DFT results

According to r2SCAN on HSE06 geometries, the point defect Ag_Zr in monoclinic ZrO2 in P2_1/c (charge 0, spin 1/2, about C1 symmetry, nucleus: O with 3 Zr at 2.08 to 2.18 Å, 2.7 Å from the atom with the most spin) (remark: a lower, rearranged state exists; in a test radical the isotropic part was over 25% off the all-electron value) has an isotropic ¹⁷O hyperfine coupling a of -5.00 MHz and an axial ¹⁷O hyperfine coupling b (A∥ = a + 2b) of -5.12 MHz.
According to PBEsol on HSE06 geometries, Bi on In's site in bixbyite In2O3 in Ia-3 (charge +1, spin 1/2, on the In site with 6 O at a mean 2.19 Å, about C2 symmetry, nucleus: In with 6 O at 2.11 to 2.26 Å, 3.44 Å from the atom with the most spin, mean of 2 alike) (remark: the isotropic part lacks core polarization) has an isotropic ¹¹⁵In hyperfine coupling a of 4.14 MHz and an axial ¹¹⁵In hyperfine coupling b (A∥ = a + 2b) of -0.44 MHz.
According to r2SCAN+rVV10 on rev-vdW-DF2 geometries, an ordered monolayer of the phosphonic acid C12H11O3P (R-PO(OH)2 → RPO3H* + ½ H2, R = biphenyl-4-yl) on bare (110) surface of RuAl (3.99 molecules per nm², 2 per cell) (remark: this kind of calculation missed its lab check; r2SCAN+rVV10's magnetism here may be an artefact; such changes were mostly too negative) has a change in work function on coating of -2.28 eV.
At the HSE06 ΔSCF on r2SCAN geometries level, an O atom (neighbours Ga at 1.83 Å (which has 4 O), Zn at 1.92 Å (4 O), In at 2.09 Å (6 O)) in amorphous mixed oxide of indium, gallium and zinc in the atomic proportions 1:1:4 (defect-free, quenched sample 6) (remark: not checked against measurements; a learned potential made the glass) shows a core-level O 1s binding-energy shift (relative to its element's mean in the defect-free film) of 0.42 eV.
At the HSE06 hybrid DFT level, Pt on Ti's site in rutile TiO2 in P42/mnm (net spin 2 μB at charge +2 and 1 μB at charge +1) (remark: the spin is unsure; depends on the cell's size; such values missed their lab check) shows an emission width at 0 K (electron capture at charge +2) of 0.50 eV.
At the ωB97M-V/C-PCM//B3LYP-D4 level, the reaction NH2OH + GeH3(GeH3) → GeH2(GeH3)(ONH2) + H2 in aqueous solution (undissociated molecules at 1 mol/L in pure water, no explicit solvent) (remark: checked against only a few measurements) shows a Gibbs energy of reaction at 25 °C of 9.4 kJ/mol.
According to r2SCAN meta-GGA, an O atom (bonded to 1 In and 3 Zn; 4.00 Å from the defect) at interstitial H (charge +1; as a hydroxyl; nearest metals Zn at 2.4 Å, Zn at 2.5 Å, Zn at 2.6 Å, Zn at 2.7 Å and In at 2.7 Å) in a-In-Zn-O (cation ratio In:Zn = 1:2) (remark: such values missed their lab check; a learned potential made the glass) has a quadrupole coupling C_Q of ¹⁷O of -2.89 MHz and a field-gradient asymmetry η of 0.81.
According to r2SCAN ΔSCF on r2SCAN+rVV10 geometries, a surface N atom (bonded to 3 Ga, and to Pt of the adsorbate; 0.1 Å above the adsorbate-free surface's top heavy atom) beside reacted Pt(MeCp)Me3 (split into C8H13Pt (on Ga and N) and CH3 (on Ga)) on clean (10-10) surface of GaN (coverage 1.01 per nm²) (remark: its lab check passed, but had no case like this; other products may be lower) has a core-level N 1s binding energy (from the vacuum level of the adsorbate-free surface, calibrated to one measured line) of 401.28 eV, a core-level N 1s binding-energy shift (relative to the substrate's own line) of -0.51 eV, an initial-state part of the N 1s shift (relative to the substrate's own line) of -0.32 eV and a final-state (screening) part of the N 1s shift (relative to the substrate's own line) of -0.19 eV.
At the RPBE//r2SCAN+rVV10 level, the reaction S(g) → S(surface) on S-adsorbed Ge(100) (θ = 1.6 S/nm², clean starting surface: p(2×2), buckled dimers) (1.28 nm² cell) (remark: r2SCAN+rVV10 missed its lab check on metals; a rebuilt layer, which a real surface needn't reach) shows a mean reaction energy (from zero up to this coverage) of -3.80 eV.
According to HSE06 hybrid DFT, the (Hf_La + Hf_La) complex in hexagonal La2O3 in P-3m1 (in its lowest form at each charge) (remark: depends on the cell's size; its two charges lie on unlike sites or axes; not checked against measurements) has a transition level above the valence band top at a hydrostatic volume change of -1.5% (+2/0) of 4.615 eV, a transition level above the valence band top at a hydrostatic volume change of +1.5% (+2/0) of 4.606 eV, a transition level above the valence band top at -2% biaxial strain in the (001) plane (+2/0) of 4.645 eV, a transition level above the valence band top at +2% biaxial strain in the (001) plane (+2/0) of 4.486 eV, a transition level above the valence band top at -1% strain under uniaxial stress along [100] in the most favourable orientation (+2/0) of 4.574 eV and a transition level above the valence band top at +1% strain under uniaxial stress along [100] in the most favourable orientation (+2/0) of 4.560 eV.
According to r2SCAN+rVV10, the band of the antisymmetric deformation of CH3 bonded to Si (6 modes per cell) at the reacting site after the step O-H* + SiMe3(NMe2) → O-SiMe3* + HNMe2 on OH/H-terminated Si(100)-(2×1) (one of each per dimer, all OH on the same side of the dimer row) (1.2 nm² cell) (remark: not checked against measurements; the product may have lower forms) has an infrared intensity (per cell, field normal to the surface) of 7.0 km/mol.
According to ωB97M-V/SMD//B3LYP-D4, the aqueous cleavage of the Si-C bond of SiF3-CH2Cl (a cluster model of a low-k film, as made or after a plasma) by OH⁻ (3 further explicit waters, etchant at 1 mol/L, associative path) (remark: this method missed its lab check; no saddle was found, so a constrained structure stands in for it) has an electronic energy of the first transition state relative to the separated reactants (Si-O forms and H transfer) of -21.9 kJ/mol.
According to r2SCAN on HSE06 geometries, the (B_Si + Y_Hf) complex in tetragonal HfSiO4 in I4_1/amd (charge -1, spin 1/2, about Cs symmetry, nucleus: O with 1 B at 1.48 Å, 1 Hf at 2.20 Å and 1 Y at 2.44 Å, with the most spin) (remark: the sign means little, as η is near 1) has a quadrupole coupling eQVzz/h of ¹⁷O of 8.51 MHz.
At the DD-PBE0 on HSE06 geometries level, the (F_O + Zr_Y) complex in cubic Y2O3 in Ia-3 (charge -1, spin 1/2, on the Y site with 6 O at a mean 2.28 Å, about C1 symmetry) shows a net spin on all the F atoms of 0.00 electrons, a net spin on all the O atoms of 0.37 electrons, a net spin on all the Y atoms of 0.62 electrons and a net spin on all the Zr atoms of 0.00 electrons.
According to HISS, a Si vacancy defect near the (001) Si/Si2N2O interface (3.5 Å into the Si from interface 1) (remark: one site in one model; shallow levels aren't counted; a nearby site is lower; a lower state of another sort isn't counted; a broken-symmetry spin state) has a stable charge with the Fermi level at the VBM of Si of 1 e and a stable charge with the Fermi level at the CBM of Si of -1 e.
At the r2SCAN+rVV10 level, the reaction O-V(NMe2)3* + H2O → O-V(NMe2)2(OH)* + HNMe2 (co-reactant's ligand exchange; following O-H* + V(NMe2)4 → O-V(NMe2)3* + HNMe2; the grafted V is bonded to one O of the surface) on α-cristobalite SiO2(101) with 4.9 single Si-OH groups per nm² (1.63 nm² cell) (remark: the reference surface isn't in its lowest form; the reference surface relaxed to a lower form) shows a V-O distance at the transition state (a bond that the reaction forms) of 2.26 Å, a H-O distance at the transition state (a bond that the reaction forms) of 1.60 Å, a H-N distance at the transition state (a bond that the reaction forms) of 1.51 Å, a O-H distance at the transition state (a bond that the reaction breaks, shorter of two) of 1.00 Å, a O-H distance at the transition state (a bond that the reaction breaks, longer of two) of 1.07 Å and a V-N distance at the transition state (a bond that the reaction breaks) of 1.98 Å.